| Formula | Space group | Case | Functional | Remark | Result |
|---|---|---|---|---|---|
| gas-phase reaction Ge(OtBu)4 + NH3 → Ge(NH2)(OtBu)3 + tBuOH | - | - | PBE0-D3(BJ) | not checked against measurements; the barrier from the reactants' complex may be much higher | single-step enthalpy barrier at 298 K from separated reactants 100.2 kJ mol⁻¹; activation entropy at 298 K and 1 bar for a single step, relative to separated reactants -156 J/(mol K) |
| gas-phase dissociation In(OAc)3⁺ (rearranged) → In(OAc)2 + OAc⁺ (rearranged) | - | - | ωB97M-V//ωB97X-D3(BJ) | not checked against measurements | dissociation energy at 0 K 2.21 eV |
| Si-terminated hexagonal MoSi2(10-11) with adsorbed Mo(CO)5 | - | - | optB88-vdW//rev-vdW-DF2 | the same calculation in rev-vdW-DF2 missed its lab check; the surface itself rearranges | formation energy ΔEf with respect to solid molybdenum and gaseous CH4, H2O and H2 7.48 eV |
| initially bare TiN(100), after adsorbing 1.4 H per nm² | - | removal of one surface atom as TiH(g), 0.71 nm² cell | r2SCAN+rVV10 | not checked against measurements; an upper bound | energy required for removal at the least strongly held site found, any ligands being taken from the surface 8.02 eV |
| gaseous SiH(NMe2) | - | name: (dimethylamido)hydridosilicon | ωB97M-V without VV10//ωB97X-D3(BJ) | - | μ 2.07 D |
| reaction Nb(O)H(g) + e⁻ → NbO⁻(g) + H(g) | - | - | CCSD(T)//ωB97X-D3(BJ) | not checked against measurements; some of this molecule's thresholds have a large triples correction | 0 K thermochemical threshold energy 1.44 eV |
| gas-phase dissociative electron attachment e⁻ + Ta(OEt)3 → Ta(OEt)2 + OEt⁻ | - | - | B2GP-PLYP-D3(BJ)//ωB97X-D3(BJ) | not checked against measurements; a ground state's spin is unsure | 0 K thermochemical threshold energy 3.30 eV |
| bixbyite In2O3 | - | Na on the In site (NaIn), charge -2, on the In site with 6 O at 2.18 Å, atom: O with 3 In at 2.07 to 2.16 Å and 1 Na at 2.34 Å, 2.3 Å from the defect | PBEsol ΔSCF on r2SCAN geometries | such values missed their lab check | O 1s binding energy shift with respect to the pristine bulk -1.20 eV |
| free-standing TiO2 in the rutile structure (P42/mnm, (100) slab, thickness = 3 cation layers) | - | pristine surface | one-shot HSE06 on r2SCAN+rVV10 orbitals and geometries | not checked against measurements; one-shot gaps come out too wide in this compound; the k-mesh can miss a band edge | electron affinity averaged over both surfaces 4.64 eV; calculated energy band gap (counting any surface states) 4.18 eV |
| zinc-blende CdS | - | Sn on the S site (SnS), using elemental reference phases for the atomic chemical potentials | r2SCAN with HSE06 band edges | not checked against measurements | formation energy (EF = Eg/2) 3.71 eV; equilibrium charge state for a mid-gap Fermi level 1 e |
| amorphous SiO2 on amorphous InGaZnO4 (model 2) | - | Ga atom (bonded to 4 O at 1.78 to 1.88 Å; 2.3 Å into the amorphous InGaZnO4 from the interface) in a stack | HSE06 ΔSCF | atoms' shifts narrowly missed their lab check; one small model of the interface | ΔBE(Ga 2p) vs. the amorphous InGaZnO4 interior mean -0.07 eV |
| formation of the Br⁺ fragment ion from gaseous MoCl3Br⁺ by neutral loss of MoCl3 | - | - | ωB97M-V//ωB97X-D3(BJ) | not checked against measurements | dissociation energy at 0 K 5.45 eV |
| a-SiO2 with a surface OH coverage of 4.1 per nm² | - | reaction O-H* + HfCp(NMe2)3 → O-Hf(C5H5)(NMe2)2* + HNMe2 (HfCp(NMe2)3 = (cyclopentadienyl)tris(dimethylamido)hafnium) at a full inhibitor layer of bis(dimethylamino)dimethylsilane (bound by SiMe2(NMe2)2 + H* → SiC4H12N* + C2H7N; 2.1 per nm²), less one molecule per cell,, surface cell area 1.45 nm² | r2SCAN+rVV10 | not checked against measurements; one patch of a glass that a learned potential made; the reference layer relaxed to a lower form; the slab has a lower form | transition-state energy relative to the separated reactants -0.70 eV; Ea from the adsorbed state 0.18 eV; inhibitor-induced shift in transition-state energy (inhibited minus uninhibited surface, each at its best site) 0.90 eV; reaction energy with the products still adsorbed, referenced to the separated reactants -1.88 eV; energy of the separated products relative to the separated reactants -1.35 eV |
| gas-phase dissociative ionization e⁻ + n-C3F7OCH3 → n-C3F7 + OCH3⁺ (rearranged) + 2 e⁻ | - | parent molecule: heptafluoropropyl methyl ether | B2GP-PLYP-D3(BJ)//ωB97X-D3(BJ) | this method's mean absolute error is over its lab check's limit | 0 K thermochemical threshold energy 11.35 eV |
| V_O defect in the interface region of a-Al2O3 on a-In3GaZn2O8 | - | 6.6 Å into the amorphous In3GaZn2O8 from interface 2, total charge +1, reaction: H in the O vacancy → the vacancy + H on a nearby anion | r²SCAN | one path at one site in one model; an end point may not be fully relaxed; not checked against measurements | forward reaction barrier 0.69 eV |
| magnesium impurity at the asymmetric Σ9 CSL boundary on (111)/(-1-15), tilted about [1-10], in fcc Cu | - | solute coverage of one atom per 1.00 nm² | RPBE | only its sign in r2SCAN was checked against measurements | Rice-Wang ΔW_sep per solute, no solute migration to a better surface site after cleavage (< 0 embrittling) 0.04 eV |
| a free-standing (100) film of 6 cation layers cut from monoclinic (P21/c) HfO2 | - | with 2 H2O taken up on each face per 27 Å² cell | PBEsol on r2SCAN+rVV10 geometries | not checked against measurements; sensitive to the arrangement of H | magnitude of the vacuum-level offset between the two faces 0.00 eV |
| bare AlN(10-10) | - | surface N atom (bonded to 3 Al, and to W of the adsorbate; 0.1 Å above the adsorbate-free surface's top heavy atom) beside intact adsorbed WF6, coverage 1.08 per nm² | r2SCAN on r2SCAN+rVV10 geometries | partly dissociated, with a bond stretched by over 18%; at best metastable, as a reacted form is lower | Bader effective charge of nitrogen in the ground state -1.80 e |
| aqueous cleavage of the Ga-O bond of [Ga(OH)3-OSi(OH)3]⁻ (a cluster model of a silicate of Ga) by H2O2 (keeping its O-O bond) | - | extra explicit waters: 3, etchant: 1 M, path: new group binds to the metal first | LC-ωPBE-D3(BJ)/SMD//B3LYP-D4 | this method missed its lab check; the change with temperature is unreliable; the metal has fewer neighbors than in many solids, so may react far more easily than its film; the metal may hold too few waters; ωB97M-V's barriers on metals are below measured ones; forms with a further bridge, which can be much lower, were left out | log10 of the per-bond transition state theory rate in s⁻¹ at 80 °C in 1 M etchant 0.9 |
| dissociation of adsorbed CCHCCHO into adsorbed CCHCCO and H on Ru(10-15) | - | - | r2SCAN+rVV10//rev-vdW-DF2 | the same calculation in rev-vdW-DF2 missed its lab check | barrier height from the adsorbed reactant to the transition state 1.01 eV |
| beta-Si3N4 | P63/m | vanadium on the Si site, most stable configuration of each charge state | HSE06 | not checked against measurements | E_f(strained) − E_f(unstrained) for q = +1 at EF = E_VBM, hydrostatic ΔV/V0 = -1.5% 89 meV; E_f(strained) − E_f(unstrained) for q = +1 at EF = E_VBM, hydrostatic ΔV/V0 = +1.5% -88 meV; ΔE_form (-2% biaxial strain, (001) plane, q = +1, EF at VBM) 131 meV; ΔE_form (+2% biaxial strain, (001) plane, q = +1, EF at VBM) -173 meV; strain-induced shift in formation energy for the lowest-energy defect orientation, uniaxial stress along [100], -1% strain, q = +1, EF = E_VBM 12 meV; strain-induced shift in formation energy for the lowest-energy defect orientation, uniaxial stress along [100], +1% strain, q = +1, EF = E_VBM -37 meV |
| Si(100)-(2×1), with one H on each dimer atom | - | etch step (*Ge)(*Si)(*SiH)SiH + HCl(g) → (*Si)(*SiH)SiHCl + *GeH (HCl breaking the Si-Ge back bond; Ge in place of one of the site's Si neighbours), 1.18 nm² cell | transition-state theory on ωB97M-V//r2SCAN+rVV10 | r2SCAN+rVV10 missed its lab check on barriers; a lower path may exist | lg(r/s⁻¹) per free surface site at 25 °C, starting from the gas at a pressure of 1 Torr -19.0; lg(r/s⁻¹) per free surface site at 250 °C, starting from the gas at a pressure of 1 Torr -9.5; lg(r/s⁻¹) per free surface site at 600 °C, starting from the gas at a pressure of 1 Torr -4.3; log10 of the rate constant (s⁻¹) from the adsorbed state at 25 °C -12.8; log10 of the rate constant (s⁻¹) from the adsorbed state at 250 °C -2.2 |
| Al(C2H5)Cp adsorbed on Al/Co-terminated CoAl(110) | - | - | rev-vdW-DF2 | - | shortest Al–Co bond length between adsorbate and surface 2.45 Å; shortest Al_ads–Al_surf distance 2.55 Å; shortest C–Co bond length between adsorbate and surface 2.07 Å; shortest C–Al bond length between adsorbate and surface 2.25 Å; maximum Al-C bond length within the adsorbate 2.21 Å; r_max(C–C), adsorbate-internal bonds 1.53 Å |
| cubic W | Im-3m | exchange of a solute Rh atom with a neighboring W vacancy, d = 2.74 Å, Δ(x, y, z) = (0.5, 0.5, 0.5) in fractional coordinates | PBEsol | not checked against measurements | activation barrier for the jump 1.00 eV |